{"formula": "pristine (100) surface of TiN", "case": "reaction Et2S2 → C2H5S* + C2H5S* (Et2S2 = diethyl disulfide), 1.16 nm² supercell, gas pressure 10 Pa", "xc": "transition-state theory on rev-vdW-DF2//r²SCAN+rVV10", "remark": "this method missed its lab check on sticking probabilities; an upper limit; no saddle was found", "log10 of the reactive sticking coefficient at 250 °C": 0.0}
{"formula": "amorphous SiO2 with 4.1 OH/nm²", "case": "reaction [C4H7O2]* + HfCp(NMe2)3 → NMe2* + [C4H7O2]Hf(C5H5)(NMe2)2 (HfCp(NMe2)3 = (cyclopentadienyl)tris(dimethylamido)hafnium) at a full inhibitor layer of butanoic acid (bound by nPrCOOH + OH* → C4H7O2* + H2O; 3.4 per nm²), less one molecule per cell,, 1.45 nm² supercell, gas pressure 10 Pa", "xc": "transition-state theory on HSE06-D3(BJ)//r²SCAN+rVV10", "remark": "not checked against measurements; a higher saddle may lie on the way; an unconfirmed saddle; one patch of a glass that a learned potential made; the by-product is still bonded; the separated products may be too high; the slab has a lower form; with estimated vibrations", "log10 of the net rate per site in s⁻¹ at 150 °C, ignoring competing reactions": -14.8, "log10 of the net rate per site in s⁻¹ at 250 °C, ignoring competing reactions": -12.9, "log10 of the net rate per site in s⁻¹ at 350 °C, ignoring competing reactions": -11.6}
{"formula": "SiO2 on the polar faces of 4H-SiC", "case": "O atom (bonded to 1 C at 1.48 Å and 1 Si at 1.69 Å with an angle of 120°; 5.1 Å from the defect's centre; 0.6 Å into the amorphous SiO2 from the interface at the C face (000-1) of 4H-SiC) at an O vacancy (charge 0; 1.7 Å into the amorphous SiO2 from the interface at the C face (000-1) of 4H-SiC) in a stack", "xc": "HSE06 ΔSCF", "remark": "atoms' shifts narrowly missed their lab check; one small model of the interface", "O 1s core-level shift with respect to the mean binding energy in the interior of a-SiO2 without the defect [eV]": -0.57}
{"formula": "amorphous 1:3:2 indium-gallium-zinc oxide", "case": "O atom (neighbours Ga at 1.87 Å (which has 4 O), Ga at 1.87 Å (4 O), Ga at 1.88 Å (4 O)), defect-free quenched configuration #4, spectral broadening 1 eV, measured ZnO peak used as the energy calibration standard", "xc": "r²SCAN with half a core hole", "remark": "such values missed their lab check; a learned potential made the glass", "photon energy at which the O K-edge absorption cross section first reaches 0.25 Mb [eV]": 533.32, "centre of gravity of the oxygen K-edge X-ray absorption spectrum over 528–548 eV [eV]": 539.42, "O K-edge NEXAFS peak position (1st of 2) [eV]": 535.9, "energy position of oxygen K-edge XANES peak 2 of 2 [eV]": 538.0}
{"formula": "a free-standing (001) film of 6 cation layers cut from polar orthorhombic (Pca21) ZrO2", "case": "polar axis c, at -1.5% biaxial strain, with 1 × (OH⁻ added on the positive face and H⁺ added on the negative face) per 26 Å² cell", "xc": "one-shot HSE06 on r²SCAN+rVV10 orbitals and geometries", "remark": "not checked against measurements; sensitive to the arrangement of H; the k-mesh can miss a band edge", "E_vac − E_CBM(bulk) at the positive polar face [eV]": 1.87, "EA (bulk band edge, negative polar face) [eV]": 2.33}
{"formula": "ruthenium", "sg": "P63/mmc", "case": "freestanding 0.27-nm-thick (11-20)-oriented thin film, conduction along [0001] at 300 K, 2 atomic planes thick", "xc": "PBEsol on rescaled r²SCAN geometries", "remark": "not checked against measurements; functionals differ widely on its moments", "ballistic conductance per unit width [G₀/nm]": 3.92, "area-specific ballistic conductance G_bal/A [×10¹⁵ S/m²]": 1.13, "Sharvin conductance per unit area relative to the bulk value": 0.667, "conductivity normalised by its bulk value at the same constant τ": 0.217}
{"formula": "4H-SiC(0001) slab with every top-layer silicon atom terminated by one OH group", "case": "reaction O-H* + RuO4 → O-RuO3(OH)*, 0.98 nm² of surface per supercell", "xc": "optB88-vdW//r²SCAN+rVV10", "remark": "r2SCAN+rVV10 missed its lab check on barriers; a higher saddle may lie on the way; on the hexagonally stacked one of this polytype's two terraces; the path was followed in a higher electronic state", "transition-state energy relative to the separated reactants [eV]": 1.02}
{"formula": "the reaction Ir(C2H4)2(Cp)* → Ir(cyclo[CCHCHCHCH])(C2H4)2* + H* on Si-terminated IrSi(011) (axes b < a < c)", "xc": "harmonic transition-state theory on optB88-vdW//rev-vdW-DF2", "remark": "the same calculation in rev-vdW-DF2 missed its lab check on barriers", "log₁₀(k_−1/s⁻¹), reverse step, per site with θ = 1 for each reacting adsorbate, T = 300 °C": -4.0, "log10 of the fraction of gas-phase collisions with the surface that lead to reaction at 300 °C": -0.8}
{"formula": "rock salt ZnO with Cd on 4.17% of the cation sites", "case": "stress-free, one quasi-random Zn46Cd2O48 cell", "xc": "r²SCAN+rVV10", "average AIM (Bader) charge of Zn [e]": 1.33, "average AIM (Bader) charge of Cd [e]": 1.27, "average AIM (Bader) charge of O [e]": -1.33}
{"formula": "β-Si3N4(0001) (NH2: 6.0/nm², NH: 6.0/nm²)", "case": "reaction N-H* + SiMe3(NHSiMe3) → N-SiMe2(NHSiMe3)* + CH4 (first ligand exchange), simulation box cross-sectional area: 1.50 nm2", "xc": "HSE06-D3(BJ)//r²SCAN+rVV10", "E_LUMO of the reacted slab vs. vacuum (any gas-phase product removed) [eV]": -0.91}
{"formula": "tetragonal P4mm BaTiO3(001) slab between two Ir-terminated IrAl(001) contacts held at the same potential", "case": "16 cation planes thick, ending in TiO2 below and BaO above, CsCl-type IrAl strained to fit the film, abrupt single-domain model, polarized away from the top interface", "xc": "PBEsol on r²SCAN+rVV10 geometries", "remark": "not checked against measurements; the electrode is strained by up to 6.2%; carriers spilled into the film in r2SCAN+rVV10, so barriers and fields reflect a pinned band edge, not the interface", "internal electric field along the film normal (positive along the polarization) [MV/cm]": 0.3}
{"formula": "freestanding (110)-oriented film of rocksalt GaN (Fm-3m, 7 cation layers thick)", "case": "before adsorption", "xc": "r²SCAN on r²SCAN+rVV10 geometries", "remark": "not checked against measurements", "energy of the crystal that it was cut from relative to the bulk wurtzite (P63mc) phase [meV per cation]": 929.5}
{"formula": "atomic Ta adlayer on Al-terminated Al3Ta(110)", "case": "slab area 1.4 × 10⁻¹⁴ cm² per cell", "xc": "rev-vdW-DF2", "remark": "not checked against measurements; lies above a mixture of thinner and denser layers in rev-vdW-DF2", "mean formation energy per adsorbate at 2.9 per nm², against Ta(s) [eV]": 1.21, "mean formation energy per adsorbate at 4.3 per nm², against Ta(s) [eV]": 1.35, "mean formation energy per adsorbate at 7.2 per nm², against Ta(s) [eV]": 1.07, "mean formation energy per adsorbate at 8.6 per nm², against Ta(s) [eV]": 0.91, "mean formation energy per adsorbate at 11.5 per nm², against Ta(s) [eV]": 0.91, "mean formation energy per adsorbate at 12.9 per nm², against Ta(s) [eV]": 0.87}
{"formula": "surface reaction ScCl2(ads) + H(ads) → ScCl(ads) + HCl(ads) on Al/Sc-terminated Al3Sc(111)", "xc": "harmonic transition-state theory on RPBE//rev-vdW-DF2", "remark": "only an estimate, as no saddle converged", "log10 of the site-normalized forward rate constant in s⁻¹ at unit coverages, 200 °C": -12.5, "log10 of the site-normalized forward rate constant in s⁻¹ at unit coverages, 300 °C": -7.7, "log10 of the site-normalized forward rate constant in s⁻¹ at unit coverages, 400 °C": -4.3, "log₁₀(k_−1/s⁻¹), reverse step, per site with θ = 1 for each reacting adsorbate, T = 300 °C": 12.7}
{"formula": "h-boron nitride", "case": "Ir-on-B substitution, at the chemical-potential limit giving the lowest formation energy, Δμ(Ir) = 0 eV, Δμ(B) = -1.77 eV (elemental references)", "xc": "r²SCAN+rVV10 with HSE06 band edges", "remark": "a lower state may be missing; not converged with the cell's size; not checked against measurements", "ΔEf(q = -2) with the Fermi energy at the VBM [eV]": 14.97}
{"formula": "one Mo adatom on unsupported graphene with a double vacancy whose 4 dangling bonds are each capped by one H", "xc": "r²SCAN+rVV10", "remark": "this method missed its lab check; a lower state that displaces an atom of the sheet isn't counted", "adsorption energy at the most stable site, relative to the isolated atom (positive = bound) [eV]": 1.69, "adsorption energy at the most stable site relative to bulk Mo, negative if more stable than the bulk [eV]": 4.30, "most favourable site energy, adatom on the perfect sheet taken as zero [eV]": -1.39}
{"formula": "gaseous TeO2Cl2", "case": "name: dichlorodioxotellurium", "xc": "ωB97M-V//ωB97X-D3(BJ)", "EA_ad [eV]": 3.53}
{"formula": "amorphous form of InGaZnO4", "case": "O atom (bonded to 2 In and 1 Ga; 2.70 Å from the defect) at interstitial H (charge +1; as a hydroxyl; nearest metals Zn at 2.3 Å, Zn at 2.4 Å, Zn at 2.5 Å, In at 2.5 Å and In at 2.7 Å)", "xc": "r²SCAN", "remark": "not checked against measurements; a learned potential made the glass; without the cell's charged background, about 0.2 eV higher per unit of positive charge; with the core hole its sign may differ", "O 1s binding energy shift in the initial-state approximation, relative to the O mean in the pristine film [eV]": 0.12, "change in the atom's initial-state O 1s binding energy on introducing the defect [eV]": -0.03}
{"formula": "gas-phase fragmentation of precursor ion [CHCl2I]⁻ (a loose complex) to product ion [CHClI]⁻ by neutral loss of Cl", "xc": "ωB97M-V//ωB97X-D3(BJ)", "remark": "not checked against measurements", "0 K dissociation energy [eV]": 3.04}
{"formula": "a-SiOₓ (x = 1.5, Si44O66 model)", "case": "reaction Si-O + HF → Si-F + H-O of one molecule with one Si-O bond, at one Si–O bond taken as typical, 1.63 Å long and at 137° to the leaving atom's other bond, attacked Si coordinated to 3 O and 1 Si, leaving O to 2 Si", "xc": "PBE0-D3(BJ) on r²SCAN+rVV10 geometries", "remark": "the same calculation in r2SCAN+rVV10 missed its lab check on reaction energies; the glass is a bond-switching model", "overall reaction energy from the free gas molecule and guest-free glass to the product (negative if downhill) [eV]": 0.50}
{"formula": "amorphous 2:2:1 indium-gallium-zinc oxide", "case": "In atom (neighbours O at 2.07, 2.08, 2.09, 2.20 and 2.23 Å; nearest metal Ga at 2.95 Å; 3.64 Å from the defect) at interstitial H (charge +1; as a hydroxyl; nearest metals In at 2.4 Å, In at 2.6 Å, Ga at 2.7 Å, In at 3.1 Å and In at 3.3 Å)", "xc": "HSE06 on r²SCAN geometries", "remark": "such values missed their lab check, which had only other elements; a learned potential made the glass; includes a lasting rearrangement of the glass", "¹¹⁵In NQCC (C_Q) [MHz]": 198, "EFG tensor asymmetry": 0.74}
{"formula": "(2×1)-reconstructed Si(100) surface with each dimer atom capped by a single H", "case": "etch step (*Si)2(*SiH)SiF + HF(g) + H2O(g) → (*Si)(*SiH)SiF2 + *SiH + H2O(g) (HF breaking the Si-Si back bond, with H2O as the proton's relay; biaxially strained by -2%), simulation box with 1.14 nm² in-plane area", "xc": "r²SCAN+rVV10", "remark": "its k-points omit Γ, so the gap may be too wide", "highest occupied level of the slab relative to the vacuum level before reaction [eV]": -5.24, "energy of the lowest unoccupied state of the initial slab, referenced to vacuum [eV]": -3.62, "E_HOMO − E_vac of the slab (after the step, any gaseous product desorbed) [eV]": -5.41, "slab LUMO energy vs. vacuum after reaction, with any gas-phase product removed [eV]": -3.76}
{"formula": "gaseous ethanol (EtOH)", "case": "C atom (bonded to 3 H and C), in the isolated-molecule limit", "xc": "HSE06 ΔSCF on r²SCAN+rVV10 geometries", "C 1s BE (vs. E_vac, one-point calibration to experiment) [eV]": 290.75, "C 1s CLS relative to C coordinated to 4 H in an isolated CH4 molecule [eV]": -0.09}
{"formula": "R3m-phase InGaZnO4 doped on the Ga site at Lu/(Lu + Ga) = 25 at.% (3.1×10²¹ Lu atoms/cm³)", "case": "crystal with separate Ga and Zn layers, neutral dopants in a periodic supercell, undoped r2SCAN lattice parameters, without SOC", "xc": "TASK on r²SCAN geometries", "remark": "not checked against measurements", "doped-to-undoped conduction band velocity ratio at the filling level for one electron per dopant, corrected for supercell band folding": 1.04, "conduction-band unfolding weight at the nominal Fermi energy for one electron per impurity [%]": 91, "lutetium admixture in the conduction band at the level reached if each dopant gave one electron [%]": 1.7, "replaced-atom character of the undoped conduction band at the energy corresponding to a filling of one electron per dopant [%]": 4.8}
{"formula": "gas-phase EI fragmentation pathway SiFClBr2 + e⁻ → SiFBr2 + Cl⁺ + 2e⁻", "xc": "PBE0-D3(BJ)//ωB97X-D3(BJ)", "remark": "not checked against measurements", "thermochemical threshold Eth(0 K) [eV]": 17.54}
{"formula": "interstitial Se inside the layer in free-standing monolayer WSe2 (2H) under 2% biaxial compression", "xc": "HSE06", "remark": "the same atoms are lower as another defect; such values missed their lab check", "(2+/+) level relative to the valence band maximum [eV]": -0.05, "(2+/+) level's depth below the conduction band minimum [eV]": 2.20, "(+2/+1) charge transition level relative to the vacuum level [eV]": -5.45, "(+/0) level relative to the valence band maximum [eV]": 0.80, "(+/0) level's depth below the conduction band minimum [eV]": 1.35, "(+1/0) charge transition level relative to the vacuum level [eV]": -4.60}
{"formula": "rhodium", "sg": "Fm-3m", "case": "cleavage fracture on a (111) plane decorated with Be_Rh substitutional defects, Be areal density 4.0 nm⁻², i.e. 1 per 4 in-plane primitive cells, uncharged cell, interlayer spacing 2.19 Å at the cut", "xc": "RPBE on rescaled r²SCAN geometries", "remark": "not checked against measurements; may be of another magnetic state", "W_sep(with Be) − W_sep(pure) per Be atom for rigid cleavage [eV]": 0.13, "σ_max of the rigid traction–separation curve (estimated at the r²SCAN peak position) [GPa]": 29.6, "relative change in cohesive strength vs. the pure crystal (estimated at the r2SCAN peak-stress separation) [%]": -0.8}
{"formula": "gas-phase reaction AlMe2(NHEt) → AlHMe2 + HN=CHMe", "xc": "PBE0-D3(BJ)", "remark": "not checked against measurements; the saddle lies below the separated products", "Δ‡H at 298 K (one step) [kJ/mol]": 138.8, "ΔS‡ (298 K, 1 bar), one step [J/(mol K)]": -18}
{"formula": "interstitial Cu in amorphous MgSiO3", "case": "Fermi level at the middle of the band gap", "xc": "r²SCAN+rVV10 on r²SCAN geometries", "remark": "not checked against measurements; a learned potential made the glass", "equilibrium charge state [e]": 1}
{"formula": "the gas-phase reaction Al(N(CH3)2)2(dmap) → Al(CH3N(CH3)CH2CH(CH2)O)(N(CH3)2) + HN(CH3)2", "case": "dmap: 1-dimethylamino-2-propoxide", "xc": "RPBE//PBE0-D3(BJ)", "remark": "the same calculation in ωB97M-V missed its lab check on main-group barriers", "one-step enthalpy of activation, 298 K [kJ/mol]": 207.5}
{"formula": "monoclinic HfO2", "sg": "P21/c", "case": "C on O's site, threefold O site, charge -2, no free-carrier scattering, averaged over directions", "xc": "r²SCAN + T-matrix and Boltzmann transport", "remark": "this method missed its lab check on dopants that give free carriers; the defect's scattering is probably a little low; the host's anharmonic force constants fit less well than usual", "phonon thermal conductivity at 300 K and a defect density of 1 × 10¹⁷ cm⁻³ [W/m-K]": 13.0, "κL at 300 K with 1 × 10¹⁸ defects/cm³ [W/m-K]": 13.0, "phonon contribution to the thermal conductivity at 300 K with 1 × 10¹⁹ defects per cm³ [W/m-K]": 12.8, "κ_latt(300 K) at a defect concentration of 1×10²⁰ cm⁻³ [W/m-K]": 11.1, "κL at 300 K with 1 × 10²¹ defects/cm³ [W/m-K]": 6.61}
{"formula": "non-crystalline In-Zn oxide of metal composition In:Zn = 1:1", "case": "O atom (bonded to 1 In and 3 Zn; 3.68 Å from the defect) at interstitial H (charge +1; as a hydroxyl; nearest metals In at 2.3 Å, Zn at 2.5 Å, In at 2.6 Å, In at 2.6 Å and In at 2.9 Å)", "xc": "LAK on r²SCAN geometries", "remark": "such values missed their lab check; a learned potential made the glass", "¹⁷O C_Q [MHz]": 1.41}